First-principles data

reconstructed NH2-bearing α-cristobalite SiO2(101) with F in place of 0.6 NH2 per nm², 1.63 nm² cell | r2SCAN+rVV10 (remark: from a provisional projection; the surface is metastable, as it has a lower form) | mean F-Si ICOHP (added F bonded to 1 Si) -8.96 eV | mean F-Si bond order ICOBI (added F bonded to 1 Si) 0.66